Calculated properties

Ge4Te3Se (space group R3m) | SCAN | conduction-band effective mass: 0.15 m₀
rhombohedral HfMoFe2Sb2 (space group R3m) | DFT-PBE | conduction-band effective mass: 0.39 m₀
rhombohedral In3Al2P2As3 (space group R3m) | DFT (r2SCAN) | conduction-band effective mass: 0.09 m₀
monoclinic ZnCd4Se5 (space group Cm) | DFT-PBE | conduction-band effective mass: 0.06 m₀
Hf2SnSiO8 (space group I-4m2) | SCAN | conduction-band effective mass: 0.55 m₀
monoclinic Hf2ZrTiS8 (space group C2/m), 2D form, 2 layers | DFT (LDA) | conduction-band effective mass: 0.47 m₀
Zn3Tl3AlGa2O12 (space group Cm) | RPBE+U | conduction-band effective mass: 0.18 m₀
monoclinic Ga5P3NAs (space group Cm) | DFT-PBE (remark: doubtful: the gap is so narrow that the bands may be inverted) | conduction-band effective mass: 0.06 m₀